Calculated properties

We ran HSE06 on zirconium incorporated on the carbon sublattice (Zr$_{C}$) in zincblende SiC and found that its shortest Zr–C separation, defect charge +1 is 2.33 Å, its Δr(Zr) from the lattice site, q = +1 is 0.98 Å, its shortest Zr–Si separation, defect charge 0 is 2.34 Å and its Δr(Zr) from the lattice site, q = 0 is 1.01 Å.